With r²SCAN+U, we obtain for Ag2ZnCoF6 (P21/c) an elastic constant (C11) of 139 GPa, an elastic constant (C12) of 87.6 GPa, an elastic constant (C13) of 89.0 GPa, an elastic constant (C22) of 130 GPa, an elastic constant (C23) of 71.8 GPa and an elastic constant (C33) of 136 GPa.

Calculations on FeSbTe (P21/c) with r²SCAN yield an elastic constant (C46) of -15.2 GPa.

With r²SCAN, we obtain for Ni5SiSb (P4/mmm) an elastic constant (C11) of 236 GPa, an elastic constant (C12) of 123 GPa, an elastic constant (C13) of 163 GPa, an elastic constant (C33) of 262 GPa, an elastic constant (C44) of 92.3 GPa and an elastic constant (C66) of 91.5 GPa.

Calculations on Ag5SbSe4 (Immm) with r²SCAN yield an elastic constant (C11) of 75.6 GPa, an elastic constant (C12) of 48.4 GPa, an elastic constant (C13) of 40.0 GPa, an elastic constant (C22) of 82.1 GPa, an elastic constant (C23) of 45.3 GPa and an elastic constant (C33) of 108 GPa.